## MoWN2 (space group P3m1), P3m1-type order, 12% pairs of dissimilar atoms
DFT (LDA) results
volume: 9.8 Å³/atom

## MoHfSi (space group Pnma)
LAK results
density of states within about 0.4 eV of the Fermi level: 0.374 states/eV per atom

## nickel selenide (NiSe) (space group R-3m)
LAK results
calculated band gap: 0.00 eV

## ZnCdS2 (space group R3m)
DFT-PBE results
calculated band gap: 1.41 eV

## TaFeRu2 (space group Fm-3m)
DFT-PBEsol results
volume: 14.2 Å³/atom

## Cu3Pt (space group Pm-3m)
vdW-DF-cx results
remark: without LO-TO splitting
top optical phonon: 251 cm-1

## PtCoFe2 (space group Pmm2), biaxial ε_∥ = -0.8%, (001) plane
EAM (force field) results
remark: doubtful: it relaxed to a cell whose proportions differ from the given one's by over 8%
energy relative to the unstrained cell: 0.884 meV/atom
mean in-plane stress, positive in tension: -1.500 GPa

## Sb2GeO5 (space group Cmc21), +1.5% [100]/[001] shear strain
HSE06@PBE results
calculated band gap: 3.38 eV

## SiSb (space group P6/mmm)
WC results
density of states within about 0.2 eV of the Fermi level: 0.506 states/eV per atom
mean Fermi velocity: 12.99 10⁵ m/s

## SnVS4 (space group Cmmm), pressure: 3 GPa
DFT-PBEsol results
longest distance from Sn to its first shell of neighbours: 2.542 Å
change in volume: -3.143 %

## NbCrNaS4 (space group P2/m)
PET-OMat-S (machine-learned potential) results
volume: 20.9 Å³/atom

## Sb4S3Te3, sheet
HSEsol results
calculated band gap: 1.20 eV